Simulation summary

- Sr<sub>2</sub>PaO<sub>4</sub> in Pbam: r²SCAN shifted to the HSE06 gap refractive index at long wavelengths 2.18, electronic permittivity 4.73, birefringence at long wavelengths 0.365, birefringence at 589 nm 1.485, onset of direct absorption at 1 per μm 1.16 eV, theoretical onset above band gap 0.00 eV
- K<sub>2</sub>Cd(SeO<sub>3</sub>)<sub>2</sub> in R-3m: r²SCAN shifted to the HSE06 gap refractive index at long wavelengths 1.77, electronic permittivity 3.14, refractive index at 589 nm 1.80, birefringence at long wavelengths 0.143, birefringence at 589 nm 0.155, Abbe number 40
- RhP<sub>3</sub>O<sub>9</sub> in Cc: r²SCAN shifted to the HSE06 gap refractive index at long wavelengths 1.74, electronic permittivity 3.02, refractive index at 589 nm 1.76, birefringence at long wavelengths 0.052, birefringence at 589 nm 0.062, Abbe number 37
- Na2CS3 in C2/c: r²SCAN shifted to the HSE06 gap refractive index at long wavelengths 2.00, electronic permittivity 4.01, refractive index at 589 nm 2.12, birefringence at long wavelengths 0.395, birefringence at 589 nm 0.501, onset of direct absorption at 1 per μm 2.82 eV